hexagonal ZnSe, +1.5% biaxial strain in the (0001) plane, other dimensions held / HSE06@PBE / calculated bandgap energy 2.30 eV; vs measured: unstrained ZnSe (wurtzite, P63mc): band gap 2.8 eV (0 K, direct)
CoSnH3 in Cmcm, +3% uniaxial strain along [001] / PBE / calculated bandgap energy 0.00 eV
hexagonal ScMn6Ge6 in P6/mmm, no. 191, +3% uniaxial strain along [1-100] / PBEsol / calculated bandgap energy 0.00 eV
cubic VRuSi in F-43m, no. 216, on the lattice of VNiSi / LDA / calculated bandgap energy 0.00 eV